Calculated properties

## ordered InTe0.5Se0.5, two-dimensional crystal, strained +2.25% along both in-plane axes
DFT (r2SCAN) results
mean distance to the nearest neighbour: 2.768 Å
height between the outermost atoms: 5.320 Å
shortest distance from Se to its first shell of neighbours: 2.716 Å
longest distance from Se to its first shell of neighbours: 2.716 Å